DFT results

compound; case; method; remark; core-level Al 2p3/2 binding-energy shift (relative to the substrate's own line) [eV]
bare (0001) surface of α-Al2O3; "surface Al atom (bonded to 3 O and H; 0.3 Å above the adsorbate-free surface's top heavy atom; one of 2 alike) beside reacted SiH4 (split into SiH3 (on Al and O) and H (on Al)), coverage 0.73 per nm²"; HSE06 ΔSCF on r2SCAN+rVV10 geometries; "its lab check passed, but had no case like this; other products may be lower"; 0.05